Computed values

r²SCAN+U gives SrLaCuSbO6 [Pc] a first-neighbor distance r(Sb–O) of 1.96 Å, a first-neighbor distance r(Cu–O) of 1.99 Å, a first-neighbor distance r(La–O) of 2.39 Å and a first-neighbor distance r(Sr–O) of 2.46 Å.

r2SCAN meta-GGA gives PrAu3Al7 [R-3c] (remark: 4f levels left out) a calculated band gap with SOC of 0.00 eV.

r2SCAN meta-GGA predicts that B2Cr2Fe [#71] has a PDOS(EF) of chromium 3d orbitals per eV per atom of Cr of 0.62, a PDOS(EF) of iron 3d orbitals per eV per atom of Fe of 0.61 and a PDOS(EF) of boron 2p orbitals per eV per atom of B of 0.067.

r2SCAN meta-GGA predicts that Rb5TcO4F2 [Amm2] has a density-of-states mass of conduction electrons of 0.71 mₑ, a CB effective density of states at room temperature of 1.5e+19 per cm³, an energy separation to the next conduction band of the same spin of 0.45 eV, a hole mass of 29 mₑ, a hole DOS effective mass of 12 mₑ and a 300 K effective density of valence-band states NV of 1e+21 per cm³.

r2SCAN meta-GGA gives In5Ni2Zr4 [#10] an EFG Vzz (Ni) of -4.12 ×10²¹ V/m², a nickel electric field gradient (EFG) asymmetry parameter of 0.76, an absolute value of the nuclear quadrupole coupling constant of nickel of 16.2 MHz and a Ni NQR frequency ν_NQR (highest line) of 8.81 MHz.

r²SCAN+rVV10 predicts that F2SSi [#52] has a Bader partial charge averaged over Si sites of 3.09 e, a Bader partial charge averaged over S sites of -1.36 e and a Bader partial charge averaged over F sites of -0.86 e.

r²SCAN+rVV10 gives CeClH2 [#164] a conduction-band effective mass parallel to the ab plane of 7.0 mₑ.

r2SCAN meta-GGA gives AlS8Ta4 [#194] a hyperbolic spectral bandwidth Δ(ħω) of 0.06 eV and a mean imaginary dielectric constant ε₂ due to interband transitions at wavelengths of 800 to 2500 nm of 1.2.

r2SCAN meta-GGA predicts that CoRuIr2 [P4/mmm] has a volume of 13.3 A^3/atom.

r2SCAN meta-GGA predicts that GeSmTi [#139] has an ε′(633 nm) of 5.3 and an ε2 at 633 nm of 18.

r²SCAN+U predicts that CCoNaO7S [#1] has a Co 3d orbital occupancy per atom of 7.0, a normalized first moment of the occupied Co 3d projected density of states about the VBM of -3.69 eV, a C 2p orbital occupancy per atom of 1.4, a normalized first moment of the occupied C 2p projected density of states about the VBM of -5.72 eV, a S 3p orbital occupancy per atom of 1.2 and a normalized first moment of the occupied S 3p projected density of states about the VBM of -6.84 eV.

r2SCAN meta-GGA predicts that Hf6RuSb2 [P-62m] has an electronic DOS at the Fermi energy of 0.64 per eV per atom.

r²SCAN+rVV10 predicts that SrLaBi2S6 [P21/c] has a stiffness coefficient c44 of 27.9 GPa, a stiffness coefficient c55 of 44.9 GPa, a stiffness coefficient c66 of 19.2 GPa, a stiffness coefficient c15 of 0.0 GPa, a stiffness coefficient c25 of 1.0 GPa and a stiffness coefficient c35 of 1.9 GPa.

r2SCAN meta-GGA predicts that BNiPt3 [#12] has a volume of 13.0 A^3/atom.

r²SCAN+rVV10 gives Br2CsFGe [#8] a Br 4p orbital occupancy per atom of 5.5, a normalized first moment of the occupied Br 4p projected density of states about the VBM of -2.76 eV, a F 2p orbital occupancy per atom of 5.6 and a normalized first moment of the occupied F 2p projected density of states about the VBM of -5.03 eV.

r2SCAN meta-GGA gives B2 MgTl [#221] a first-neighbor distance r(Mg–Tl) of 3.14 Å.

r²SCAN+rVV10 predicts that C14H18Br2N2Pd [P-1] has an enthalpy of formation of -0.14 eV/atom.

r2SCAN meta-GGA predicts that Ba2O6ScV [#225] has an energy above the convex hull of 83 meV/atom, an atomization energy per atom of 6.20 eV/atom and a volumetric mass density of 5.95 g/cm3.

r2SCAN meta-GGA predicts that Co3Ni3Ta2 [#47] has a stiffness coefficient c44 of 163 GPa, a stiffness coefficient c55 of 163 GPa and a stiffness coefficient c66 of 153 GPa.

r²SCAN + SOC predicts that C7H16N2O4 [#4] has a valence-band spin splitting of 0.00 meV and a conduction-band spin splitting of 0.00 meV.

r2SCAN meta-GGA predicts that AuRuZn [#129] has an ε′(633 nm) of -11 and an ε2 at 633 nm of 29.

r2SCAN meta-GGA predicts that SrGe2 [P-3m1] has a modulus of rigidity of 33.2 GPa, a Young's modulus of 82.3 GPa, a Poisson's ratio of 0.24, a volumetric mass density of 5.08 g/cm3, a bulk modulus of 51.4 GPa and an elastic anisotropy (universal index) of 1.1.

r²SCAN + SOC predicts that F2La2OSe [#166] has a valence-band spin splitting of 0.00 meV, a spin-splitting coefficient αVB of 0.00 eV Å, a conduction-band spin splitting of 0.00 meV and a spin-splitting coefficient αCB of 0.00 eV Å.

r2SCAN meta-GGA gives O8S2SnSr [#147] an average QTAIM atomic volume of Sr of 17.1 Å³, an average QTAIM atomic volume of Sn of 22.8 Å³, an average QTAIM atomic volume of S of 3.5 Å³ and an average QTAIM atomic volume of O of 16.3 Å³.